First-principles data

Sc2GeSe4 in R-3m by HSE06 with spin-orbit coupling where it matters, over all directions => conduction-band effective mass 0.39 m0
CaNd2Te8Se2 in P-4m2 by vdW-DF3-opt2 => atomic volume 30.3 Å3/atom